Simulation summary

Within harmonic transition-state theory on RPBE//rev-vdW-DF2, the reaction PtO(Cp)* → Pt(Cp)* + O* on Pt(111) is found to have a base-10 logarithm of the per-site reverse rate constant in s⁻¹ at 300 °C and unit coverages of 1.6. The reaction Zr-O-H* + Sn(NMe2)4 → Zr-O-Sn(NMe2)3* + HNMe2 (next cycle's ligand exchange; following O-H* + ZrCl4 → O-ZrCl3* + HCl and then O-ZrCl3* + H2O → O-ZrCl2(OH)* + HCl and then O-ZrCl2(OH)* + H2O → O-ZrCl(OH)2* + HCl and then O-ZrCl(OH)2* + H2O → O-Zr(OH)3* + HCl; the grafted Zr is bonded to one O and one OH of the surface) on OH-terminated α-cristobalite SiO$_2$(101) with 4.9 OH nm⁻² as single silanols (slab area 1.63 nm² per cell) was studied in r2SCAN+rVV10, where its vacuum-aligned highest occupied eigenvalue of the slab in the final state without any gas-phase product equals -4.51 eV, its slab ε$_{LUMO}$ referenced to the vacuum level (after the step, any evolved gas removed) equals -1.72 eV and its Δμ$_⊥$ per cell after the step vs. the surface before it (positive outward, any gas product removed) equals 0.32 e Å. Within HSE06 on r2SCAN geometries, an O atom (bonded to 1 In and 3 Ga; 3.72 Å from the defect) at interstitial H (charge -1; as a hydroxyl; nearest metals Ga at 2.5 Å, Ga at 2.5 Å, Ga at 2.7 Å, Ga at 2.9 Å and Zn at 2.9 Å) in amorphous oxide with a metal composition of In:Ga:Zn = 1:4:1 (remark: such values missed their lab check; a learned potential made the glass; metals trap two of the electrons, and in HSE06 such forms are almost never as stable as charge +1; includes a lasting rearrangement of the glass) is found to have a ¹⁷O quadrupolar coupling constant C_Q of 2.03 MHz. Within harmonic transition-state theory on RPBE//rev-vdW-DF2, the dissociation of adsorbed SiC(CH$_3$)(NCH$_3$)$_2$ into adsorbed N,N'-dimethylacetamidinate and Si on Co(0001) (Me-amd: N,N'-dimethylacetamidinate) (remark: no saddle was found on the path) is found to have a log10(k$_f$/s⁻¹) at 200 °C of 13.0, a log10(k$_f$/s⁻¹) at 300 °C of 13.1, a log10(k$_f$/s⁻¹) at 400 °C of 13.1 and a base-10 logarithm of the per-site reverse rate constant in s⁻¹ at 300 °C and unit coverages of 2.3. The hafnium-nitrogen pair ($\mathrm{Hf_{Y}}$–$\mathrm{N_{O}}$) in cubic Y$_2$O$_3$ [Ia$\bar{3}$, cubic] (charge +1, spin 1/2, on the Y site with 6 O at a mean 2.28 Å, about C1 symmetry, nucleus: O with 1 Hf at 2.17 Å and 3 Y at 2.30 to 2.33 Å, 2.77 Å from the atom with the most spin) was studied in DFT-HSE06, where its ¹⁷O A-tensor eigenvalue of smallest magnitude equals -3.24 MHz, its ¹⁷O principal hyperfine coupling constant (middle by magnitude) equals -3.34 MHz, its largest-magnitude principal value of the ¹⁷O hyperfine tensor equals -23.0 MHz and its core contribution to the ¹⁷O Fermi contact term equals 5.26 MHz. Within DD-RSH-CAM, interstitial P in Ge4SeS3 [P-1] (an ordered alloy) (remark: a lower state may be missing; a further charge may be stable; this method missed its lab check) is found to have a lower limit of the stable charge states of -1 e. Within ωB97M-V//ωB97X-D3(BJ), gaseous Hf(OMe)4(NMe3) (name: tetramethoxo(trimethylamine)hafnium) is found to have an energy change of the cation on relaxation from the neutral geometry (cation consists of weakly bound fragments) of -1.42 eV. Within transition-state theory with Eckart tunneling on PW6B95-D3(BJ)//ωB97X-D3(BJ), the ligand-exchange pathway from AlH(CH$_3$)$_2$ + BBr$_3$ to AlH(CH$_3$)Br + BBr$_2$CH$_3$ in the gas phase (remark: not checked against measurements; overstated, as the saddle lies below the reactants) is found to have a log10 of the high-pressure-limit rate constant (cm³ molecule⁻¹ s⁻¹) at 100 °C of -15.7, a log10 of the high-pressure-limit rate constant (cm³ molecule⁻¹ s⁻¹) at 200 °C of -15.5, a log10 of the high-pressure-limit rate constant (cm³ molecule⁻¹ s⁻¹) at 300 °C of -15.4 and a log10 of the high-pressure-limit rate constant (cm³ molecule⁻¹ s⁻¹) at 400 °C of -15.2. Within PBEsol on rescaled r2SCAN geometries, F trapped at a vacancy of Si in IrSi [Pnma] (F next to 4 Ir, including the vacancy's formation, F taken from F2 gas, removed Si referred to the pure element) (remark: not checked against measurements) is found to have a solution energy E$_{sol}$ excluding zero-point energy of 2.20 eV and an impurity solution energy after r2SCAN zero-point correction of 2.21 eV. Within r2SCAN with a full core hole, an O atom (neighbours Zn at 1.88 Å (which has 4 O), In at 2.10 Å (5 O), In at 2.13 Å (5 O)) in indium zinc oxide (amorphous, 1 In per 2 Zn) (defect-free quenched configuration #4, spectral broadening 1 eV, measured ZnO peak used as the energy calibration standard) (remark: such values missed their lab check; a learned potential made the glass) is found to have an O K-edge onset energy (σ = 0.25 Mb) of 531.62 eV, an O K-edge XAS centroid (528–548 eV) of 538.20 eV, an O K-edge XAS peak position (1st of 2 peaks) of 533.3 eV and an O K-edge XAS peak position (peak 2 of 2) of 539.0 eV. Within DFT-r2SCAN, Mg on Si's site next to S on C's site in 4H-SiC [P63mc] (4H polytype, charge 0, C3v symmetry, local vibrational mode: the highest of 3, mostly of atoms other than the defect's Mg, 2-fold degenerate) (remark: may lie within the host's longitudinal optical band) is found to have a kinetic energy fraction of the mode localised on the largest contributor of the 3 C neighbours at 2.02 Å from the defect Mg of 0.23, a squared amplitude of the normalized mass-weighted eigenvector on a C atom 2.02 Å from the defect Mg, 2nd largest of 3 such values of 0.20 and a fraction of the mode's kinetic energy on a C atom 2.02 Å from the defect's Mg atom (3rd largest fraction among 3 such atoms) of 0.20. Within DFT-HSE06, substitutional calcium on the gallium site ($\mathrm{Ca_{Ga}}$) in beta-Ga$_2$O$_3$ [C2/m, monoclinic] (charge 0, spin 1/2, on the Ga site with 6 O at a mean 2.00 Å, about C1 symmetry, nucleus: Ga with 4 O at 1.81 to 1.91 Å, 1.91 Å from the atom with the most spin) is found to have a ⁶⁹Ga quadrupolar coupling constant C$_Q$ of 37.1 MHz, a nuclear quadrupole coupling asymmetry η of 0.22, a Voronoi spin population of the atom of -0.005 electrons, a s-orbital spin population in the atom's PAW sphere of -0.004 electrons, an atomic p spin population ρ$_p$ (PAW sphere) of -0.009 electrons and an integrated d spin density inside the atomic PAW sphere of 0.005 electrons. Within LAK ΔSCF on r2SCAN geometries, an O atom (neighbours Ga at 1.95 Å (which has 3 O), Ga at 2.00 Å (5 O), In at 2.10 Å (3 O), In at 2.58 Å (5 O); 2.59 Å from the defect) at an O vacancy holding one H (charge -1; as H on metal; the missing O was bonded to 1 In and 2 Ga; nearest metals In at 1.8 Å, Ga at 2.0 Å, Ga at 2.2 Å, Ga at 3.3 Å and Ga at 3.5 Å) in amorphous In-Ga oxide (In:Ga = 1:5) (remark: not checked against measurements; a learned potential made the glass; metals trap two of the electrons, and in HSE06 such forms are almost never as stable as charge +1; without the cell's charged background, about 0.2 eV higher per unit of positive charge) is found to have a XPS chemical shift ΔE$_b$ of the O 1s level relative to its mean in the defect-free film of -0.21 eV. Substitutional strontium on the aluminum site ($\mathrm{Sr_{Al}}$) in Al$_3$YN$_4$ [Cm, monoclinic] (ordered-alloy cell, site 2a, N coordination number 4, mean interatomic distance to these N atoms 1.96 Å) was studied in DD-RSH-CAM (remark: a lower state may be missing; this method missed its lab check on levels), where its spectral width of the emission at T = 300 K (e⁻ capture, initial q = 0) equals 0.76 eV. Within RPBE ΔSCF on r2SCAN+rVV10 geometries, a surface W atom (bonded to 10 W, and to Al of the adsorbate; level with the adsorbate-free surface's top heavy atom) beside intact adsorbed AlCl3 on clean W(110) (at a coverage of 0.88/nm²) (remark: its lab check passed, but had no case like this; at best metastable, as a reacted form is lower) is found to have a W 4f7/2 core-level binding energy relative to E$_F$ (calibrated against one experimental peak) of 31.04 eV and a ΔE$_B$(W 4f7/2) relative to the substrate line of -0.35 eV. Within r2SCAN-D4/SMD//B3LYP-D4, OH⁻-mediated Si–O bond scission in aqueous SiF$_3$-OZr(OH)$_3$ (a molecular model of zirconium silicate) (extra explicit waters: 3, etchant: 1 M, mechanism: associative) (remark: this method missed its lab check; the change with temperature is unreliable; the metal has fewer neighbors than in many solids, so may react far more easily than its film; the metal may hold too few waters; forms with a further bridge, which can be much lower, were left out) is found to have a log10 of the pseudo-first-order Eyring rate constant per bond in s⁻¹ at 80 °C and 1 mol/L etchant of 6.5. Within RPBE//rev-vdW-DF2, the reaction HBr* → Br* + H* on Al/Sc-terminated Al3Sc(111) precovered with 8.6 Br per nm² (1.16 nm² cell) (remark: the barrier may be too low, as DFT didn't follow the whole path) is found to have a barrier height from the adsorbed reactant to the transition state of 1.20 eV, an activation energy of the reverse reaction from the separately adsorbed products of 0.96 eV and an E$_a$,app (from the gas-phase reactant) of 1.28 eV. Within PBEsol ΔSCF on HSE06 geometries, an O atom (bonded to 3 Al at 1.78 to 1.93 Å; 2.3 Å from the defect's centre; 4.3 Å into the amorphous Al2O3 from the interface) at an O vacancy (charge 0; 2.6 Å into the amorphous Al2O3 from the interface) in a stack of amorphous Al2O3 on β-Ga2O3(-201) (remark: atoms' shifts narrowly missed their lab check; one small model of the interface; the glass has partly ordered) is found to have a change in the same atom's O 1s binding energy on introducing the defect of 0.15 eV, an initial-state O 1s binding energy shift relative to the same atom in the defect-free structure of 0.44 eV and a final-state component of the O 1s CLS vs. the same atom in the defect-free cell of -0.29 eV. Within r2SCAN+rVV10, ferroelectric t-PbTiO$_3$(001) (P4mm) between (001)-oriented chromium plates with no voltage across them (16 cation planes thick, ending in TiO2 below and PbO above, bcc Cr strained to fit the film, abrupt single-domain model, polarized toward the top interface, planes counted from the interface that the polarization points away from) (remark: not checked against measurements) is found to have a cation–anion polar displacement along the film normal in cation plane 1 of 0.33 Å, a cation–anion polar displacement along the film normal in cation plane 2 of 0.42 Å, a cation–anion polar displacement along the film normal in cation plane 3 of 0.31 Å, a cation–anion polar displacement along the film normal in cation plane 4 of 0.43 Å, a cation–anion polar displacement along the film normal in cation plane 5 of 0.32 Å and a cation–anion polar displacement along the film normal in cation plane 6 of 0.43 Å. Within DD-PBE0 on HSE06 geometries, Sc on Hf's site in HfSiO4 [I41/amd] (charge +1, spin 1, about C1 symmetry, nucleus: O with 1 Si at 1.60 Å, 1 Hf at 2.19 Å and 1 Sc at 2.29 Å, 2.73 Å from the atom with the most spin) (remark: a lower, rearranged state exists) is found to have an isotropic hyperfine parameter a for ¹⁷O of -5.50 MHz, an electron–nuclear dipolar coupling constant T for ¹⁷O (A∥ = A$_{iso}$ + 2T) of -4.13 MHz and a Voronoi spin population of the atom of 0.080 electrons. the gas-phase DEA channel MoCl$_5$(NiPr$_2$) + e⁻ → MoCl$_5$⁻ + NiPr$_2$ was studied in r2SCAN-D4//ωB97X-D3(BJ) (remark: not checked against measurements), where its thermodynamic energy threshold E$_{thr}$ at 0 K equals -2.83 eV. Dissolved Rh in Ti5Si3 [P63/mcm] (rich limits set by the pure elements or spontaneous vacancies, ignoring other compounds) was studied in RPBE on r2SCAN geometries (remark: the same calculation in r2SCAN missed its lab check), where its equilibrium activation energy Q for diffusion via Ti vacancies in the Ti-rich limit, measured from its lowest-energy site equals 5.89 eV and its Q (V_Ti mechanism, equilibrium, Si-rich, from the most stable site) equals 3.79 eV. H transfer to the surface (SiHCl$_3$* → SiCl$_3$* + H*) on the Si-terminated NbSi$_2$(10$\bar{1}$2) slab with a preadsorbed F layer of 16.3 atoms nm⁻² (cell cross-section 1.53 nm^2) was studied in optB88-vdW//rev-vdW-DF2 (remark: the same calculation in rev-vdW-DF2 missed its lab check on clean surfaces' barriers; the surface itself rearranges; the layer has a lower arrangement that the search missed; the barrier may be too high, as the path starts above the reactants' lowest state; the layer rearranges into a higher form than its reference, and a lower one may exist; may include a further rebuilding of the surface), where its barrier height from the adsorbed reactant to the transition state equals 3.57 eV. Within harmonic transition-state theory on optB88-vdW//rev-vdW-DF2, the SiH$_3$SiH$_2$–H bond-breaking step Si$_2$H$_6$* → SiH$_3$SiH$_2$* + H* on Ni-terminated δ-Ni$_2$Si(100) (b < a < c) with 13.4 Si nm⁻² preadsorbed (cell cross-section 1.05 nm^2) (remark: the same calculation in rev-vdW-DF2 missed its lab check on clean surfaces' barriers; the surface itself rearranges) is found to have a log10(k$_f$/s⁻¹) at 200 °C of 5.8, a log10(k$_f$/s⁻¹) at 300 °C of 6.8, a log10(k$_f$/s⁻¹) at 400 °C of 7.6, a base-10 logarithm of the per-site reverse rate constant in s⁻¹ at 300 °C and unit coverages of -3.3 and a log₁₀ of the surface reaction probability per collision from the gas phase at 300 °C of -3.9.